DFT results

formula & symmetry & case & theory & remark & result \\
\hline
Ti$_{3}$VPd$_{8}$ & C2/m & - & DFT-r2SCAN & - & formation energy per atom -0.57 eV/atom \\
Nb$_{3}$MoCu$_{2}$Al$_{6}$ & P3m1 & - & DFT-PBEsol & - & D(E) averaged from about 0.4 eV below to about 0.4 eV above E$_{F}$ 0.348 states/eV per atom; enthalpy of mixing ΔH$_{mix}$ from the P63/mmc end members Nb$_{2}$CuAl$_{3}$ and Mo$_{2}$CuAl$_{3}$ -10.40 meV/atom \\
Cd$_{2}$Zn$_{2}$S$_{3}$Te & Pm & Cu substituting for Zn (next to 3 S and 1 Te), 1 out of 8 & DFT-r2SCAN & - & lattice constant a 6.755 Å; b-axis length 4.045 Å; lattice parameter c 7.123 Å; mean dopant-site bond length (CN = 4) 2.414 Å; ΔV/V (per-atom volumes) -0.894 % \\
Nb3Sb & Pm-3n & neutral Nb vacancy, 32-atom cell, Sb-rich & optB88-vdW & doubtful: it includes the strain energy of another functional's geometry & E$_{form}$ 1.78 eV \\
Co$_{3}$Pt$_{2}$Ni$_{3}$ & P$\bar{4}$m2 & neutral Pt on the Co site (next to 2 Co, 6 Ni and 4 Pt), 32 atoms per supercell, pure elements as reference & MACE-MPA-0 (machine-learned potential) & - & E$_{form}$ 0.05 eV \\
Sr2Ag3ZnAl4 & C222 & Mg substituting for Ag (4-fold site), 1 in 9 & DFT-HSE06 & - & D(E) averaged from about 0.4 eV below to about 0.4 eV above E$_{F}$ 0.392 states/eV per atom \\
Y2Ir3Ga & P63/mmc & - & DFT-PBEsol & - & atomic volume 17.5 Å3/atom \\
Fe$_{3}$Co$_{2}$(001) slab & I4/mmm & slab thickness = 14.1 Å & DFT (LDA) & doubtful: it includes the strain energy of another functional's geometry & surface energy γ 3.26 J/m2 \\
CuAl2-type AgIn$_{2}$ & - & Ga substituting for Ag, 1 out of 8 & AM05 & doubtful: it includes the strain energy of another functional's geometry & substitution energy 0.15 eV \\
MnFe$_{7}$ & I4/mmm & - & BEEF-vdW & - & total magnetic moment per atom 1.99 μB per atom \\
Ir2PtNiAl4 & P4mm & Co substituting for Ir (8-fold site), 1 in 8 & DFT-PBEsol & - & substitution energy 0.68 eV \\
Sc4RuCo & I422 & neutral Sc-on-Co antisite, 24-atom cell & r2SCAN+rVV10 & - & D(E) averaged from about 0.4 eV below to about 0.4 eV above E$_{F}$ 1.006 states/eV per atom \\
YCuOSe & P4/nmm & Ni substituting for Cu, 1 out of 8 & PBEsol+SOC & - & total magnetic moment per cell 0.943 μB; max. atomic spin moment m$_{s}$ 0.552 μB; largest magnitude of the atomic orbital moment μ$_{L}$ 0.066 μB \\
PdAgZn$_{2}$ & P4/mmm & - & DFT-PBEsol & - & Debye temperature from elastic wave velocities 248.8 K \\
CuHg$_{2}$InSe$_{4}$(010) slab & Cm & slab thickness = 6.3 Å & DFT-HSE06 & - & calculated lowest direct band-gap energy E$_{dir}$ 1.563 eV \\
Y$_{3}$BiTe$_{2}$ & C2/m & - & DFT-HSE06 & - & calculated E$_{g}$ 0.00 eV \\
NbRu$_{6}$Al$_{5}$(001) slab & Immm & slab thickness = 6.4 Å & SG4 & - & D(E) averaged from about 0.2 eV below to about 0.2 eV above E$_{F}$ 0.853 states/eV per atom \\
cubic Na3PSe4 & I-43m & Sb substituting for Se, 1 in 16 & B1WC & - & calculated largest energy gap near the Fermi level 0.822 eV; calculated energy separation between the highest filled and lowest empty states 0.000 eV; total magnetic moment per cell 1 μB; max. atomic spin moment m$_{s}$ 0.448 μB \\
In$_{2}$GaTe$_{2}$Se & I4mm & - & DFT (LDA) & - & D(E) averaged from about 0.2 eV below to about 0.2 eV above E$_{F}$ 0.471 states/eV per atom \\
InGa$_{7}$P$_{8}$ & Amm2 & neutral P vacancy defect (site 3 of 4), 32 atoms per supercell, pure elements as reference & DFT-r2SCAN & - & E$_{form}$ 3.79 eV \\
V$_{2}$TaMoS$_{8}$ & Imm2 & - & optPBE-vdW & - & total magnetic moment per atom 0.15 μB per atom \\
Ca3HfZr2N6 & C2/m & As substituting for N (next to 3 Ca, 2 Hf and 1 Zr), 1 in 18 & r2SCAN+D3(BJ)-ATM & - & substitution energy 3.56 eV \\
Mg$_{2}$ZnSn$_{5}$O$_{8}$ & Pmm2 & In substituting for Mg (site 2 of 2), 1 out of 4 & DFT-r2SCAN & doubtful: it includes the strain energy of another functional's geometry & substitution energy 2.62 eV \\
DyTaO$_{4}$ & P2/c & - & DFT-r2SCAN & not the ground state & max. atomic spin moment m$_{s}$ 4.919 μB \\